According to GGA-PBE, LaFe$_2$SbO$_6$ (space group R32) (on the lattice of LaSc2SbO6) has a magnetic moment of 0.88 μB/atom.

At the HSE03 level, VWO$_5$ (space group Pmn2$_1$) shows a maximum local spin moment of 0.678 μ_B.

At the MACE-MPA-0 (machine-learned potential) level, Ta$_3$W$_3$C$_4$ (space group P3m1) shows a lowest zone-centre optic mode frequency (negative when imaginary) of 21.29 cm⁻¹.

According to PET-OMat-S (machine-learned potential), VCr$_3$Si$_4$ (space group R3) has an atomic volume of 12.4 Å3/atom.

At the rigid-ion Morse (force field) level, ordered SrZr$_{0.5}$Ti$_{0.5}$O$_3$ (space group I4/m) (-0.5% uniaxial strain along [001]) shows an atomic volume of 13.1 Å3/atom.

According to GW (G₀W₀@PBEsol), cubic LaAlO3 (space group Pm-3m) (+2.25% shear strain between [001] and [110]) has a calculated smallest direct gap of 4.934 eV. In experiments on unstrained LaAlO3 (perovskite, R-3c), the band gap is 5.6 eV.

At the PET-OMat-S (machine-learned potential) level, MgCd$_5$S$_6$ (space group Cm) shows an atomic volume of 25.6 Å3/atom.

According to r²SCAN, Co2RuPdSi8 (space group Pmm2) has a density of states N(E) averaged over approximately E$_F$ ± 0.4 eV of 0.343 states/eV per atom.

At the HSE06@PBE level, Hf$_2$ZrO$_6$ (space group P$\bar{3}$m1) (at 10 GPa) shows a calculated smallest direct gap of 5.688 eV.

At the GGA-PBE level, LiH (space group Fm-3m) (+2% uniaxial strain along [111], other dimensions held) shows a lowest zone-centre optic mode frequency (negative when imaginary) of 567.8 cm⁻¹ and a mean electronic dielectric constant ε$_∞$ of 4.355. As measured, unstrained LiH (Fm-3m) has an electronic permittivity of 3.6 (table mostly at 300 K).

According to PET-OMat-S (machine-learned potential), ScMn$_6$Sn$_3$Si$_3$ (space group P$\bar{6}$m2) (+1.2% biaxial strain in the (0001) plane) has an energy difference ΔE with respect to the unstrained lattice of 3.514 meV atom⁻¹ and an average in-plane normal stress (+ tensile, − compressive) of 3.048 GPa.

At the GGA-PBE level, rocksalt MnTe (remark: not the ground state) shows a mass density of 6.405 g cm⁻³, a mean nearest-neighbor separation of 2.871 angstrom, a lattice parameter a of 5.742 angstrom and an avg. NN distance at the Mn site (6 neighbors) of 2.871 angstrom. In the lab, it shows a = 6.03 Å (B1, high-temperature modification, stable above 1040 C). In the lab, MnTe (hexagonal, P63/mmc) shows a density of 6.2 g/cm³.

At the GGA-PBE level, ordered AlAs$_{0.5}$Sb$_{0.5}$ (space group R3m) (+1.6% biaxial strain in the (0001) plane, other dimensions held) (remark: doubtful: the gap is so narrow that the bands may be inverted) shows a CBM effective mass of 0.06 m0.

At the SevenNet-l3i5 (machine-learned potential) level, ZrMoSe$_8$ (space group P422) shows an elastic constant C$_{44}$ of 15.48 GPa, a ν$_{VRH}$ of 0.275, a longitudinal wave speed c$_L$ in a polycrystal of 3.118 km/s, a S-wave velocity of the polycrystalline material of 1.736 km/s and a Θ$_D$ (elastic) of 199.7 K.

According to PW91, a 2D sheet of GaSe (on the lattice of GaS) has a harmonic mean of the directional hole effective masses of 0.250 m0.

According to r²SCAN, Mg$_3$Cd$_3$SeTe$_5$ (space group P3m1) (+3.6% biaxial strain in the (10-10) plane) has a c-axis lattice parameter of 23.07 angstrom, a mass density of 4.514 g cm⁻³, a mean nearest-neighbor separation of 2.777 angstrom, a shortest Cd–neighbor distance in the first coordination shell of 2.728 angstrom, a largest Cd–ligand distance in the first coordination shell of 2.895 angstrom and a relative change in the (10$\bar{1}$0) interplanar spacing of -3.468 %.

According to MACE-MPA-0 (machine-learned potential), B27 TiSi (+3% biaxial strain in the (100) plane, other dimensions held) has an energy difference ΔE with respect to the unstrained lattice of 26.07 meV atom⁻¹ and an average in-plane normal stress (+ tensile, − compressive) of 8.949 GPa.

At the GGA-PBEsol level, CdAuAlO$_4$ (space group R3m) (on the lattice of ZnAuAlO4) shows a mean nearest-neighbor separation of 1.942 angstrom and an avg. NN distance at the Cd site (4 neighbors) of 2.097 angstrom.

According to HSEsol, ordered Bi$_2$Se$_{1.5}$Te$_{1.5}$ (space group P2/m) has a calculated E$_{gap}$ of 0.48 eV.

At the LDA level, Cs$_3$ZnBr$_5$ (space group I4/mcm) shows a CBM effective mass of 0.34 m0.

According to PET-MAD-S 1.6 (machine-learned potential), a 2D sheet of NbSe$_2$ (remark: without LO-TO splitting) has an ω$_{max}$(Γ) of 302 cm⁻¹.

According to GGA-PBEsol, CoSi$_2$ (space group Cmce) has a density of states N(E) averaged over approximately E$_F$ ± 0.4 eV of 0.296 states/eV per atom.

According to PET-OMat-S (machine-learned potential), TiNbTa$_2$Si$_8$ (space group C222) (-2.4% biaxial strain in the (010) plane) has an atomic volume of 14.1 Å3/atom.

According to GGA-PBEsol, ordered Hf$_{0.5}$Ti$_{0.5}$SiO$_4$ (space group Pmmm) has a CBM effective mass of 0.81 m0.

According to GGA-PBEsol, ordered Sc$_{0.5}$In$_{0.25}$Al$_{0.25}$N (space group P4/mmm) has a CBM effective mass of 0.27 m0.

At the GGA-PBEsol level, Co3Pt (space group Pm-3m) (at 15 GPa) (remark: without LO-TO splitting) shows an ω$_{max}$(Γ) of 261 cm⁻¹.

At the LDA level, B1 BaO (at 1 GPa) shows an atomic volume of 20.1 Å3/atom.

According to GGA-PBEsol, MgLa$_2$TiO$_6$ (space group P2$_1$/c) has a CBM effective mass of 2.03 m0.

According to GGA-PBEsol, a 2D sheet of As$_2$Se$_3$ (+0.8% uniaxial strain along a shortest lattice vector) has a CBM depth below vacuum of 3.79 eV.

According to HSE06, CdBe$_3$S$_2$Se$_2$ (space group P3m1) (at 8 GPa) has a calculated smallest direct gap of 1.865 eV.

At the r²SCAN+D3(BJ) level, InGa3Se2S2 (space group P3m1) shows a mean electronic dielectric constant ε$_∞$ of 6.666 and a n$_∞$ (orientational average) of 2.582.

At the GGA-PBE level, ScSbSeTe$_2$ (space group R3m) shows a calculated E$_{gap}$ of 0.00 eV.